Calculated properties

triclinic ZnIn3AsTe4 (space group P1)
functional: PBEsol
electron effective mass: 0.06 electron masses

cubic BaSrZrPdO6 (space group F-43m)
functional: LDA
remark: doubtful
electron effective mass: 0.38 electron masses

trigonal SrBaNI (space group P-3m1)
functional: TM
electron effective mass: 0.87 electron masses

tetragonal strontium orthosilicate (space group I4/mmm)
functional: TM
electron effective mass: 0.54 electron masses

orthorhombic Cu2SiO3 (space group Cmc21)
functional: r2SCAN
remark: doubtful
electron effective mass: 1.03 electron masses

trigonal ordered ZnSe0.5Te0.5 (space group P3m1)
functional: v2-sregTM
electron effective mass: 0.13 electron masses

rhombohedral ordered In0.4Ga0.2Al0.4Sb (space group R3m)
functional: HSE12
electron effective mass: 0.08 electron masses

rhombohedral CaYPS (space group R3m)
functional: r2SCAN
electron effective mass: 0.32 electron masses

hexagonal KScPo2 (space group P63/mmc)
functional: r2SCAN
electron effective mass: 0.69 electron masses

monoclinic SnPtS3Se (space group Cm)
functional: r2SCAN+rVV10
electron effective mass: 0.46 electron masses

triclinic SrAg2SiS3Se (space group P1)
functional: r2SCAN
electron effective mass: 0.27 electron masses

monoclinic Ca3NF3 (space group P21/m)
functional: r2SCAN
electron effective mass: 0.56 electron masses

LiBeP (space group P4/nmm), +0.75% uniaxial strain along [001]
functional: mBJ
electron effective mass: 0.35 electron masses

tetragonal NaCaP (space group P4/nmm)
functional: r2SCAN
electron effective mass: 0.38 electron masses

Br3F (space group Cmc21)
functional: PBEsol+D3
electron effective mass: 0.47 electron masses

RbGaAsH (space group P3m1)
functional: optPBE-vdW
electron effective mass: 0.06 electron masses

Ag2MgGeSe2Te2 (space group C2)
functional: r2SCAN+SOC
electron effective mass: 0.10 electron masses

monoclinic sodium antimonite (space group C2/c)
functional: r2SCAN
electron effective mass: 0.40 electron masses

orthorhombic Ga3PAsSb (space group Imm2)
functional: r2SCAN
electron effective mass: 0.06 electron masses

orthorhombic ordered AgGe0.5Si0.5S2 (space group Fmm2)
functional: rMS-RPBEl
electron effective mass: 0.43 electron masses

orthorhombic KPH2 (space group Imm2)
functional: SOGGA
electron effective mass: 0.60 electron masses

monoclinic K2GaScO4 (space group P2/m)
functional: HISS+SOC
electron effective mass: 0.40 electron masses

orthorhombic ordered In0.4Ga0.2Al0.4As (space group Imm2)
functional: PBEsol
electron effective mass: 0.04 electron masses

rhombohedral LuLiSSe (space group R-3m)
functional: r2SCAN+D4
electron effective mass: 0.76 electron masses